Computed values

Calculations on RaTeSe₂ (Pm, no. 6) with r²SCAN+rVV10 yield a colour CIELAB (L*) of 61, a colour CIELAB (a*) of 4, a colour CIELAB (b*) of 6 and a colour CIELAB (C*) of 7.

With r2SCAN, we obtain for LaY₄Rh₅ (P4/mmm, no. 123) a colour CIELAB (L*) of 72, a colour CIELAB (a*) of 8, a colour CIELAB (b*) of 5 and a colour CIELAB (C*) of 10.

With r2SCAN, we obtain for Y₂Ni₅Zn₁₂ (R3̄m, no. 166) a colour CIELAB (L*) of 80, a colour CIELAB (a*) of 4, a colour CIELAB (b*) of 6 and a colour CIELAB (C*) of 7.

Calculations on MgPdPt₄As (P4/mmm, no. 123) with r2SCAN yield a colour CIELAB (L*) of 84, a colour CIELAB (a*) of -2, a colour CIELAB (b*) of 1 and a colour CIELAB (C*) of 3.

Calculations on MgZr₂Zn₂ (P4/mbm, no. 127) with r2SCAN yield a colour CIELAB (L*) of 80, a colour CIELAB (a*) of 1, a colour CIELAB (b*) of 5 and a colour CIELAB (C*) of 5.

Calculations on CaIr₂SiAs (P4/nmm, no. 129) with r2SCAN yield a colour CIELAB (L*) of 78, a colour CIELAB (a*) of -1, a colour CIELAB (b*) of 8 and a colour CIELAB (C*) of 9.

Calculations on La₂RhGa₁₀ (I4/mmm, no. 139) with r2SCAN yield a colour CIELAB (L*) of 83, a colour CIELAB (a*) of 0.00, a colour CIELAB (b*) of 2 and a colour CIELAB (C*) of 3.

With r2SCAN, we obtain for LaY2Zr (R3m) a colour CIELAB (L*) of 82, a colour CIELAB (a*) of 1, a colour CIELAB (b*) of 1 and a colour CIELAB (C*) of 1.

With r2SCAN, we obtain for Ti₂VZnN (P4/mmm, no. 123) a colour CIELAB (L*) of 80, a colour CIELAB (a*) of -6, a colour CIELAB (b*) of 3 and a colour CIELAB (C*) of 7.

With r2SCAN, we obtain for Ti₂TaMo (F4̄3m, no. 216) a colour CIELAB (L*) of 77, a colour CIELAB (a*) of 1, a colour CIELAB (b*) of 4 and a colour CIELAB (C*) of 4.

Calculations on CaPd₄Bi (F4̄3m, no. 216) with r2SCAN yield a colour CIELAB (L*) of 81, a colour CIELAB (a*) of 5, a colour CIELAB (b*) of 8 and a colour CIELAB (C*) of 9.

With r2SCAN, we obtain for Ir₅Ga₆ (Immm, no. 71) a colour CIELAB (L*) of 79, a colour CIELAB (a*) of -2, a colour CIELAB (b*) of 12 and a colour CIELAB (C*) of 13.